Computed values

Within vdW-DF-cx, C11b Ti₂Pd is found to have a density of states within about 0.2 eV of the Fermi energy of 0.626 states/eV per atom and a Fermi-surface average of vF of 4.203 10⁵ m/s.